First-principles data

Within LDA, ordered Mg0.625Zn0.375Se0.75Te0.25 (P1) is found to have an alloy formation enthalpy from the Cm parent compounds Zn4Se3Te and Mg4Se3Te of 1.974 meV per atom.